- tetragonal In2CS [P-4m2, No. 115]: r2SCAN hole mass (harmonic mean over directions) 0.206 m_e
- trigonal KCdBiBr6 [P312, No. 149]: DD-RSH-CAM calculated smallest direct gap 5.480 eV
- trigonal Nb4V2Mo3 [P-3m1, No. 164]: PET-OMat-S (machine-learned potential) lowest optical phonon at the zone centre (negative if imaginary) 109.4 cm⁻¹
- tetragonal OsIn3 [P42/mnm, No. 136]: BEEF-vdW elastic constant C13 61.80 GPa, elastic constant C33 115.7 GPa, elastic constant C44 62.13 GPa, Poisson's ratio (Hill average) 0.254, longitudinal speed of sound in a polycrystal 4.063 km/s, transverse speed of sound in a polycrystal 2.335 km/s
- rhombohedral SnSTe [R-3m, No. 166]: rev-vdW-DF2 formation energy -0.2 eV/atom
- Rh5Pt [P-62m], on the lattice of Pd5Pt: HSE06 calculated band gap 0.0 eV
- monoclinic Ti6C3N2 [C2/m, No. 12]: SevenNet-l3i5 (machine-learned potential) (remark: without LO-TO splitting) highest zone-center phonon frequency 685 cm-1
- Ge2S2SeTe [Pm], +0.5% biaxial strain in the (100) plane: rev-vdW-DF2 volume 23 Å³/atom
- tetragonal Hf4NiGa [P4/mcc, No. 124]: SevenNet-0 (machine-learned potential) formation energy -0.4 eV/atom
- monoclinic Cr3WTi2C6 [C2/m, No. 12]: r2SCAN lattice constant a 5.266 Å, lattice constant b 9.119 Å, lattice constant c 5.112 Å, density 7.311 g/cm³, mean distance to the nearest neighbour 2.115 Å, β of the conventional cell 110.1 °
- FeSi2 [Cmce]: OFR2 mean electron effective mass 6.27 m_e
- Co2Pd2Si [Cmmm]: PBEsol volume 13 Å³/atom
- A15 Mo3Si [Pm-3n, No. 223], +3% biaxial strain in (001), no Poisson relaxation: PBEsol reflectance at 589 nm 58.12 %, refractive index at 589 nm 4.195, extinction coefficient at 589 nm 3.616, refractive index at 193 nm 1.556, extinction coefficient at 193 nm 2.619
- tetragonal Pt3AuPd2Cu6 [I4mm, No. 107], -1.5% (100) biaxial strain: SG4 (remark: doubtful: the average over energy may be far from the value at the Fermi level itself, and can even change the other way) density of states within about 0.4 eV of the Fermi level 0.817 states/eV per atom
- InAl3As2P2 [Pm]: LDA (remark: doubtful: it includes the strain energy of another functional's geometry) formation energy -0.4 eV/atom
- cubic Co2AlSi [Fm-3m, No. 225], ↑↓↑↓ spin stacking of (110) planes: PBEsol density 6.709 g/cm³, mean distance to the nearest neighbour 2.404 Å
- rhombohedral Ba3PdO4 [R-3c, No. 167]: PBEsol+DMFT calculated band gap 0.5 eV
- monoclinic HfZrMo4O16 [Pm, No. 6], +1.6% biaxial strain in (001), no Poisson relaxation: HSE06 calculated band gap 4.7 eV
- rhombohedral PbSnZn2Se4 [R3m, No. 160]: PET-OMat-S (machine-learned potential) (remark: doubtful: it relaxed to a cell whose proportions differ from the given one's by over 8%) formation energy -0.4 eV/atom
- triclinic C4H5NO4S [P-1, No. 2], +4.5% (001) biaxial strain: rVV10 energy relative to the unstrained cell 2.306 meV/atom, mean in-plane stress, positive in tension 0.805 GPa
- triclinic C8H20Cu2I2N4S4 [P-1, No. 2], 2 GPa: HSE06+D3 calculated smallest direct gap 3.269 eV
- Sr4PdCuZn2 [P-6m2]: rVV10 density 4.083 g/cm³, mean distance to the nearest neighbour 2.925 Å, lattice constant a 4.451 Å, lattice constant c 15.43 Å, mean distance from the Sr site to its 6 nearest neighbours 3.280 Å
- MnFe4Ni15 [P4/mmm]: MEAM (force field) bulk modulus 183 GPa
- orthorhombic Nb2V3Ru3 [Cmmm, No. 65]: PET-OMat-S (machine-learned potential) formation energy -0.2 eV/atom